Simulation summary

crystal; system; method; shortest Cl-Ni distance from the solute [Å]; shortest Cl-Si distance from the solute [Å]; QTAIM charge of the Cl solute [e]; chlorine solute atomic volume from Voronoi analysis [Å^3]
Cl substituting for Ni at the Σ3 (111)[1-10] symmetric tilt grain boundary in fluorite NiSi2; most stable site, one solute atom per 0.88 nm²; DFT (r2SCAN); 2.39; 2.44; -0.69; 19.0